Calculated properties

compound & symmetry & case & measured & theory & remark & result \\
\hline
ordered Cd$_{0.5}$Zn$_{0.5}$Te & #160 & - & - & GGA-PBEsol & - & energy of formation -0.37 eV/atom \\
Ga$_4$In$_2$P$_3$Sb$_3$ & #25 & - & - & GGA-PBEsol & - & lattice constant a 4.149 Å; lattice constant b 12.74 Å; lattice constant c 5.843 Å \\
Al$_2$As$_3$Ga$_4$P$_3$ & #1 & - & - & r²SCAN & - & mean electronic relative permittivity 9.363; long-wavelength refractive index (mean over directions) 3.060 \\
N$_6$Nb$_3$Ta$_2$Zr & #8 & neutral Zr-on-Ta antisite defect (Zr$_\text{Ta}$) (site 1 of 2), periodic cell with 36 atoms & - & GGA-PBEsol & - & density of states within about 0.4 eV of the Fermi level 0.289 states/eV per atom \\
YP (yttrium phosphide) & #225 & (001) facet, 11.2 Å thin film & bulk YP (Fm-3m): band gap 1.0 eV & PBE+SOC & - & calculated band gap 0.00 eV \\
LaRhGe3 & I4mm & (100) surface, 8.8 Å film & - & vdW-DF-C09 & doubtful: it includes the strain energy of another functional's geometry & surface energy 1.29 J/m2 \\
Ga2AlSb3 & Imm2 & (100) surface, 8.7 Å film & - & PBE+D3(BJ) & - & electron affinity 3.99 eV \\
PbCdTe2 & R-3m & - & - & LDA & - & lattice constant a 4.355 Å; lattice constant c 21.27 Å; density 8.197 g/cm³; mean distance to the nearest neighbour 3.032 Å; shortest distance between two atoms 2.984 Å \\